{"formula": "orthorhombic Mo₃PtB₄", "sg": "Pmmm", "xc": "HSE", "calculated energy gap [eV]": 0.0}
{"formula": "orthorhombic V₂Co₃", "sg": "Cmcm", "xc": "HSE", "calculated energy gap [eV]": 0.0}